DFT results

When a substitutional Co impurity at the Hf site (Co_Hf) in HfZrO4 (#65) is calculated with DD-RSH-CAM (remark: a further charge may be stable; this method missed its lab check), the minimum stable charge q_min is -2 e.
When Al on Sn's site in Zn2SnO4 (P4122) is calculated with r2SCAN with HSE06 band edges (remark: this method missed its lab check), the minimum stable charge q_min is -1 e.
We ran r2SCAN+rVV10 with HSE06 band edges on interstitial Ru in 1T-HfS2 (P-3m1) (remark: a lower state may be missing; a charge may not be stable) and found that its minimum stable charge q_min is -2 e.
When interstitial Ni in Si2CN4 (Aea2) is calculated with r2SCAN with HSE06 band edges (remark: a lower state may be missing; a charge may not be stable; the carriers may be the host's own), the minimum stable charge q_min is -3 e.
When Sr on Mo's site in 3R-MoS2 (R3m) is calculated with HSE06 (remark: a further charge may be stable; a charge may not be stable), the minimum stable charge q_min is -2 e.
We ran DD-RSH-CAM on a substitutional Au impurity at the Al site (Au_Al) in ScAl7N8 (#8) (chemically ordered alloy, 2a site, 4 N neighbors, mean bond length 1.91 Å) (remark: a further charge may be stable) and found that its minimum stable charge q_min is -2 e.
When interstitial Pd in α-quartz GeO2 (P3121) is calculated with DD-RSH-CAM (remark: a lower state may be missing; a further charge may be stable; this method missed its lab check), the minimum stable charge q_min is -2 e.
We ran r2SCAN with HSE06 band edges on B on Se's site in Zn4SeS3 (P-43m) (an ordered alloy) and found that its minimum stable charge q_min is -2 e.
When a substitutional Re impurity at the Mg site (Re_Mg) in MgZnSe2 (#115) (ordered alloy) is calculated with r2SCAN+rVV10 with HSE06 band edges (remark: a further charge may be stable), the minimum stable charge q_min is 0.00 e.
We ran r2SCAN with HSE06 band edges on Ru on Si's site in HfSiO4 (I41/amd) (remark: a further charge may be stable) and found that its minimum stable charge q_min is -4 e.
We ran DD-RSH-CAM on a Ru interstitial defect (Ru_i) in InAl3P4 (#215) (ordered alloy) (remark: a lower state may be missing; a charge may not be stable; a further charge may be stable; this method missed its lab check) and found that its minimum stable charge q_min is -2 e.
When a substitutional Sn impurity at the In site (Sn_In) in InAl3As4 (#215) (ordered alloy) is calculated with HSE06 (remark: a charge may not be stable; this method missed its lab check), the minimum stable charge q_min is -1 e.